- TiVPtS6 in Cm, -2% biaxial strain in the (010) plane: HSE06+D3(BJ) total magnetic moment per atom 0.11 μ_B/atom
- Hf<sub>2</sub>TiRu in #123: DFT-PBEsol mean atomic volume 17.7 A^3/atom
- Mg3YLu2Co2Au in Amm2: PET-OMat-S (machine-learned potential) mean atomic volume 20.2 A^3/atom
- Ga7Sb3As4 in R3m: DFT-r2SCAN density ρ 5.398 g/cm³, avg. NN distance r<sub>NN</sub> 2.509 Å, cell length a 4.154 Å, cell length c 71.20 Å, average distance from the Sb site to its 4 nearest neighbors 2.602 Å